N2 Pb1 Th2 [I4/mmm, #139] / r2SCAN / λ_dip (reflectance): 640 nm / R at the reflectance dip: 16 %
Ir3 Sc1 Zr2 [P-3m1, #164] / r2SCAN / λ_dip (reflectance): 530 nm / R at the reflectance dip: 34 %
As1 Cu8 Ge2 [Immm, #71] / r2SCAN / λ_dip (reflectance): 590 nm / R at the reflectance dip: 39 %
Pd1 Si2 Sn1 Sr1 [I4mm, #107] / r2SCAN / λ_dip (reflectance): 600 nm / R at the reflectance dip: 49 %
Ca5 Mg1 Zn6 [Immm, #71] / r2SCAN / λ_dip (reflectance): 610 nm / R at the reflectance dip: 55 %
As3 La2 Y1 [P-3m1, #164] / r2SCAN+rVV10 / λ_dip (reflectance): 520 nm / R at the reflectance dip: 32 %
Be1 Bi1 Nb1 [Cmcm, #63] / r2SCAN+rVV10 / λ_dip (reflectance): 720 nm / R at the reflectance dip: 47 %
Au1 Cu2 Sb8 Y4 [I-42m, #121] / r2SCAN / λ_dip (reflectance): 720 nm / R at the reflectance dip: 47 %